DFT results

At the GW (G0W0@PBE) level, zinc-blende BP (F-43m) (+1.2% biaxial strain in the (110) plane) shows a calculated band gap of 1.88 eV. Experiment gives unstrained BP (zincblende, F-43m) a band gap of 2.1 eV (300 K).